Calculated properties

- clean InP(110) surface, Xe atom (no bond to the surface) of reacted XeF2 (split into Xe (with no bond to the surface), F (on P) and F (on In)), areal coverage of 0.68 per square nanometer: r2SCAN on r2SCAN+rVV10 geometries (remark: other products may be lower) Bader charge of Xe (ground state) 0.04 e, Bader charge of Xe (with the core hole, counting its charge) 0.92 e, adsorbate's gain of Bader electrons with the core hole (which overstates the charge transfer) 0.14
- a-SiO2 with a low mass density, one Xe atom, transition-state structure in the ring of 10 Si and 10 O forming one cell's limiting constriction, whose centre lies 2.88 Å from the nearest atom of the undistorted network, shortest contact 3.08 Å from guest Xe to host O: r2SCAN+rVV10 (remark: the glass is a bond-switching model; the top is approximate, as no saddle converged) Bader charge of Xe 0.04 e, largest displacement of an atom of the glass 0.42 Å, strain energy of the glass 0.16 eV
- CoSi2(111) (bare, Si-Co-Si termination), Xe atom (no bond to the surface) of reacted XeF2 (split into Xe (with no bond to the surface) and 2 × F (on Si)), areal coverage of 0.91 per square nanometer: r2SCAN on r2SCAN+rVV10 geometries (remark: other products may be lower) Bader charge of Xe (ground state) 0.02 e, Bader charge of Xe (with the core hole, counting its charge) 0.91 e, adsorbate's gain of Bader electrons with the core hole (which overstates the charge transfer) 0.18
- 2×1-reconstructed Si(100) slab with both atoms of every dimer singly Cl-terminated, Xe atom (no bond to the surface) of reacted XeF2 (split into Xe (with no bond to the surface) and 2 × F (on Si)), areal coverage of 0.85 per square nanometer: r2SCAN on r2SCAN+rVV10 geometries (remark: other products may be lower) Bader charge of Xe (ground state) 0.01 e, Bader charge of Xe (with the core hole, counting its charge) 0.98 e, adsorbate's gain of Bader electrons with the core hole (which overstates the charge transfer) 0.04
- a-SiN:H with 20 at.% H (Si44N62H26 model), one Xe atom, saddle point at one simulation cell's bottleneck, Si8N8 ring, centered 1.27 Å from the closest atom of the pristine glass, closest contact Xe···H = 2.46 Å: r2SCAN+rVV10 (remark: the glass is a bond-switching model) Bader charge of Xe 0.04 e, largest displacement of an atom of the glass 1.33 Å, strain energy of the glass 1.99 eV
- Si40C44H60 model of a-SiC:H at 42 at% H, one Xe atom, static, min.-energy site, 1 cell, d(center–nearest atom) = 2.51 Å in pristine glass, min. contact d(Xe···H) = 2.63 Å: r2SCAN+rVV10 (remark: the glass is a bond-switching model) Bader charge of Xe 0.03 e, largest displacement of an atom of the glass 0.33 Å, strain energy of the glass 0.11 eV
- fluorosilicate glass (SiOF) with 7 atomic percent fluorine (model composition Si36F8O68), one Xe atom, static, min.-energy site, 1 cell, d(center–nearest atom) = 3.3 Å in pristine glass, min. contact d(Xe···F) = 3.36 Å: r2SCAN+rVV10 (remark: the glass is a bond-switching model) Bader charge of Xe 0.04 e, largest displacement of an atom of the glass 0.12 Å, strain energy of the glass 0.01 eV
- SiO2 glass with six Si atoms per OH group (represented by Si36O75H6), one Xe atom, static, min.-energy site, 1 cell, d(center–nearest atom) = 2.97 Å in pristine glass, min. contact d(Xe···O) = 3.22 Å: r2SCAN+rVV10 (remark: the glass is a bond-switching model) Bader charge of Xe 0.05 e, largest displacement of an atom of the glass 0.28 Å, strain energy of the glass 0.09 eV
- amorphous organosilicate dielectric (SiCOH) with a CH2 bridge fraction of 0.25 (model composition Si32C16O48H32), one Xe atom, transition state at the bottleneck of one simulation cell, in a ring of 11 Si, 3 C and 8 O atoms, centered 1.23 Å from the nearest atom of the unperturbed glass, shortest contact Xe–H 2.44 Å: r2SCAN+rVV10 (remark: the glass is a bond-switching model) Bader charge of Xe 0.05 e, largest displacement of an atom of the glass 1.79 Å, strain energy of the glass 1.52 eV
- (3NH2 + NH3)/AlN(0001) with one adsorbate on each top-layer Al, Xe atom (no bond to the surface) of reacted XeF2 (split into Xe (with no bond to the surface), F (with no bond to the surface) and F (on Al)), areal coverage of 1.00 per square nanometer: r2SCAN on r2SCAN+rVV10 geometries (remark: the slab has an unscreened polarization field; other products may be lower) Bader charge of Xe (ground state) 0.01 e, Bader charge of Xe (with the core hole, counting its charge) 0.97 e, adsorbate's gain of Bader electrons with the core hole (which overstates the charge transfer) 0.06
- Si4O5N2 in the amorphous state, one Xe atom, saddle point at the diffusion bottleneck in one simulation cell, ring of 9 Si + 2 N + 7 O, center 1.84 Å from the nearest unperturbed host atom, closest contact d(Xe–O) = 2.61 Å: r2SCAN+rVV10 (remark: a learned potential made the glass) Bader charge of Xe 0.07 e, largest displacement of an atom of the glass 0.90 Å, strain energy of the glass 2.29 eV